crystal & case & functional & remark & lower limit of log10 of the uptake rate on Cu(111) over that on H-terminated SiC (150 °C) & lower limit of log10 of the uptake rate on Cu(111) over that on H-terminated SiC (250 °C) & lower limit of log10 of the uptake rate on Cu(111) over that on H-terminated SiC (350 °C) & upper limit of log10 of the uptake rate on Cu(111) over that on H-terminated SiC (150 °C) & upper limit of log10 of the uptake rate on Cu(111) over that on H-terminated SiC (250 °C) & upper limit of log10 of the uptake rate on Cu(111) over that on H-terminated SiC (350 °C) \\
\hline
bare Cu(111) versus 4H-SiC(0001), with one H on each top Si atom & initial uptake of methoxo(methyl)bis(methylcyclopentadienyl)hafnium with no inhibitor, precursor gas at 10 Pa & transition-state theory on rev-vdW-DF2//r²SCAN+rVV10 (no better than guessing on published processes) & this method missed its lab check on sticking probabilities; first steps on ideal surfaces, not a film's selectivity; the limits are for a further step that takes 1 s or no time; this approach missed its lab check on selectivity; uptake on Cu(111) may be too high; uptake on H-terminated SiC may be too low & 15.7 & 12.5 & 10.4 & 23.9 & 19.2 & 16.0 \\